Mg2Ni3As in R-3m, rhombohedral
functional: DFT-HSE06
formation energy per atom: -0.43 eV atom⁻¹

Ac4AsPH4Br2 in C2/m, monoclinic
functional: TM
formation energy per atom: -1.37 eV atom⁻¹

Ti7Ge in Pm-3, cubic
functional: DFT-PBEsol
formation energy per atom: -0.19 eV atom⁻¹

Be2CdZn2Se5 in R3m, rhombohedral
functional: DFT-PBEsol
formation energy per atom: -0.63 eV atom⁻¹

PbSi7C8 in F-43m
functional: DFT-PBEsol
formation energy per atom: 0.05 eV atom⁻¹

CsRbTe2 in Pmc2_1, orthorhombic
functional: DFT (LDA)
remark: doubtful: it relaxed to a cell whose proportions differ from the given one's by over 8%
formation energy per atom: -0.98 eV atom⁻¹

ScRuGa5 in P4/mmm, tetragonal
functional: MS1
formation energy per atom: -0.50 eV atom⁻¹

NaAlTe2 in I-42d, tetragonal
functional: DFT-r2SCAN
formation energy per atom: -0.84 eV atom⁻¹

In2AlAsSb2 in P3m1
functional: DFT-PBEsol
formation energy per atom: -0.13 eV atom⁻¹

CaInO2Cl in C2/m, monoclinic
functional: DFT (LDA)
formation energy per atom: -2.35 eV atom⁻¹

LaAg4Al2 in I4/mmm, tetragonal
functional: r2SCAN+D3(BJ)-ATM+SOC
formation energy per atom: -0.26 eV atom⁻¹

PdCuGa2 in P4/mmm, tetragonal
functional: PET-OMAD-S (machine-learned potential)
formation energy per atom: -0.33 eV atom⁻¹

CdAg2I4 in I-42m, tetragonal
functional: DFT-PBEsol
formation energy per atom: -0.53 eV atom⁻¹

YTi2N3 in P-3m1, trigonal
functional: SCAN+rVV10
formation energy per atom: -1.96 eV atom⁻¹

La2Ru2Zn in Immm, orthorhombic
functional: MACE-MPA-0 (machine-learned potential)
formation energy per atom: -0.29 eV atom⁻¹

Sn2ZnO3 in P2_1/m, monoclinic
functional: DFT-PBEsol
formation energy per atom: -1.21 eV atom⁻¹

HfTi3Zn4 in I4/mmm, tetragonal
functional: DFT (LDA)
remark: doubtful: it includes the strain energy of another functional's geometry
formation energy per atom: -0.19 eV atom⁻¹

Mg2CdPd3Zn2 in Immm, orthorhombic
functional: SevenNet-0 (machine-learned potential)
formation energy per atom: -0.52 eV atom⁻¹

TaRhNiAu in I-4m2, tetragonal
functional: DFT-HSE06
formation energy per atom: -0.37 eV atom⁻¹

Sc4Ga7Si in Cm, monoclinic
functional: DFT-PBEsol
formation energy per atom: -0.48 eV atom⁻¹

Hf3S3Se2Te in P3m1
functional: rVV10
formation energy per atom: -1.39 eV atom⁻¹

NiGa2Al6 in P-62m, hexagonal
functional: AM05
formation energy per atom: -0.18 eV atom⁻¹

KNbSe2 in P63/mmc
functional: DFT-PBEsol
formation energy per atom: -1.05 eV atom⁻¹

LuAuSi in P63mc
functional: MACE-MPA-0 (machine-learned potential)
formation energy per atom: -0.79 eV atom⁻¹

Cu2In in Fd-3m
functional: r2SCAN+SOC
formation energy per atom: -0.03 eV atom⁻¹
experiment: Cu2In (η, P63/mmc): formation enthalpy -24 kJ/mol

Ir2Si in P-62m, hexagonal
functional: mBEEF
remark: doubtful: it includes the strain energy of another functional's geometry
formation energy per atom: -0.26 eV atom⁻¹

Fe4TiSi3 in P4/mmm
functional: DFT-HSE06
formation energy per atom: -0.17 eV atom⁻¹

In2Al3P4As in R3m, rhombohedral
functional: r2SCAN-L
formation energy per atom: -0.52 eV atom⁻¹

Ti3Pd5 in P4/mmm, tetragonal
functional: SevenNet-l3i5 (machine-learned potential)
formation energy per atom: -0.63 eV atom⁻¹

Ca2Zn3SSe4 in R3m, rhombohedral
functional: OFR2
formation energy per atom: -1.12 eV atom⁻¹

Cs2Y2S3Te in P3m1, trigonal
functional: SCAN
formation energy per atom: -2.02 eV atom⁻¹

La2AuCuGe2 in P3m1, trigonal
functional: DFT-r2SCAN
formation energy per atom: -0.85 eV atom⁻¹